With hybrid DFT (HSE06), we obtain for HfZrAg (P4/nmm) (remark: without LO-TO splitting) a highest optical phonon frequency at Γ of 169 cm-1.